DFT results

| Crystal | Case | Method | Remark | Fermi level, counted upwards from the conduction band minimum, at which the ion takes two electrons and parts into a neutral O vacancy and a distant ion (charge +1) [eV] |
|---|---|---|---|---|
| Cl occupying the oxygen site in amorphous 2:3:1 In-Ga-Zn oxide | O site originally coordinated by two Ga at 1.94 and 2.06 Å and two In at 2.23 and 2.37 Å | DD-PBE0 | a learned potential made the glass; not checked against measurements; one site in one model | 0.41 |
| F-for-O substitution in amorphous In-Zn oxide with 1 In to every 3 Zn | site-averaged | DFT (r2SCAN) | a learned potential made the glass; not checked against measurements; the sites that gave a value needn't be typical; some of the neutral vacancies are shallow in r2SCAN, and may ionise in a larger cell | 1.02 |
| F on O's site in amorphous In-Zn oxide (In:Zn = 1:1) | at an O site originally bonded to Zn at 1.95 Å, In at 2.07 Å, Zn at 2.08 Å, In at 2.14 Å | DD-PBE0 | a learned potential made the glass; not checked against measurements; one site in one model | 0.31 |
| F-for-O substitution in amorphous Ga-Zn oxide with 1 Ga to every 5 Zn | at an O site with original Zn–O bond lengths of 1.82, 2.05, 2.12 and 2.18 Å | HSE06 (relaxed in HSE06) | a learned potential made the glass; not checked against measurements; one site in one model | 0.15 |
| F on O's site in amorphous In-Ga-Zn oxide (In:Ga:Zn = 5:1:3) | at an O site originally bonded to Ga at 1.85 Å, Zn at 1.94 Å, Zn at 1.95 Å | HSE06 (relaxed in HSE06) | a learned potential made the glass; not checked against measurements; one site in one model; a lower form exists | 1.06 |
| Cl occupying the oxygen site in amorphous 4:2:3 In-Ga-Zn oxide | O site, d(In–O) = 2.07, 2.10, 2.17 Å in the defect-free cell | hybrid DFT (HSE06) | a learned potential made the glass; not checked against measurements; one site in one model | 0.73 |
| Cl on O's site in amorphous InGaZnO4 | at an O site originally bonded to In at 2.06 Å, Zn at 2.16 Å, In at 2.21 Å, In at 2.24 Å | DD-PBE0 | a learned potential made the glass; not checked against measurements; one site in one model; includes a lasting rearrangement of the glass | -0.15 |
| F occupying the oxygen site in amorphous 5:1:6 In-Ga-Zn oxide | at an O site with original Zn–O bond lengths of 1.91, 1.93, 1.94 and 1.98 Å | DFT (r2SCAN) | a learned potential made the glass; not checked against measurements; one site in one model | 0.73 |
| F occupying the oxygen site in amorphous 1:3:6 In-Ga-Zn oxide | first coordination shell of the O site before defect formation: Ga 1.85 Å, Zn 1.96 Å, Zn 2.05 Å, In 2.63 Å | HSE06 (relaxed in HSE06) | a learned potential made the glass; not checked against measurements; one site in one model | 0.34 |
| chlorine-on-oxygen substitutional defect in In₂O₃ (amorphous) | at an O site with original In–O bond lengths of 2.09, 2.14, 2.21 and 2.27 Å | hybrid DFT (HSE06) | a learned potential made the glass; not checked against measurements; one site in one model; a lower form of another sort isn't counted | 0.64 |
| Cl-for-O substitution in amorphous Ga-Zn oxide with 5 Ga to every 1 Zn | O site, d(Ga–O) = 1.84, 1.92, 1.96 Å in the defect-free cell | HISS | a learned potential made the glass; not checked against measurements; one site in one model | -0.22 |
| F on O's site in amorphous In-Ga-Zn oxide (In:Ga:Zn = 1:3:2) | at an O site originally bonded to Ga at 1.84 Å, Zn at 1.88 Å, In at 2.22 Å | DD-PBE0 | a learned potential made the glass; not checked against measurements; one site in one model | -0.19 |